DFT results

rev-vdW-DF2 gives trimethyl(pyrrolidino)silane adsorbed on Ru(0001), with a quarter layer of O in hcp hollows (2×2) (molecular adsorption, coverage 0.99 nm⁻²) a shortest bond from adsorbate H to surface Ru of 1.94 Å.